crystal & method & length of the newly formed W–N bond in the first product [Å] & W–N Mayer bond order in the first product (new bond) & first product's Hirshfeld charge on tungsten [e] & r(H–F) for the bond formed in the second product [Å] & MBO of the newly formed H–F bond in product 2 \\
\hline
reaction of W(NH$_2$)$_2$F$_4$ with NH$_3$ to form W(NH$_2$)$_3$F$_3$ and HF in the gas phase & ωB97X-D3(BJ) & 1.94 & 1.34 & 0.80 & 0.93 & 0.97 \\